Computed values

PET-OMAD-S (machine-learned potential) gives Ge5SSeTe3 (space group Cm) (+2% biaxial strain in the (001) plane) an E_strain of 3.376 meV per atom and a mean in-plane stress (negative in compression) of 1.118 GPa. r2SCAN predicts that ordered PbSe0.25Te0.75 (space group P4/mmm) (+1.5% biaxial strain in the (110) plane) has an E_strain of 5.416 meV per atom and a mean in-plane stress (negative in compression) of 1.648 GPa. PET-MAD-S 1.6 (machine-learned potential) predicts that ordered Cd0.4Zn0.6O (space group Cm) (-1.2% uniaxial strain along [100]) has an E_strain of 0.660 meV per atom and a stress along the uniaxial loading direction (positive for tension) of -1.369 GPa. r²SCAN+D3(BJ) predicts that Hf2SnSe6 (space group P-3m1) (+1.5% biaxial strain in the (0001) plane, other dimensions held) has an E_strain of 5.168 meV per atom and a mean in-plane stress (negative in compression) of 2.086 GPa. r2SCAN gives CsCl-type CoGa (+2% uniaxial strain along [001]) an E_strain of 1.414 meV per atom and a stress along the uniaxial loading direction (positive for tension) of 1.623 GPa. PBEsol gives Cu2CdHfSe2Te2 (space group Fmm2) (+1% biaxial strain in the (001) plane) an E_strain of 0.878 meV per atom and a mean in-plane stress (negative in compression) of 0.536 GPa. r²SCAN+D3(BJ) predicts that InSbS4 (space group P2/m) (-0.5% uniaxial strain along [010]) has an E_strain of 0.210 meV per atom and a stress along the uniaxial loading direction (positive for tension) of -0.589 GPa. r2SCAN gives Mg2Hg2SSe3 (space group P3m1) (-3% biaxial strain in the (10-10) plane) an E_strain of 10.56 meV per atom and a mean in-plane stress (negative in compression) of -2.073 GPa.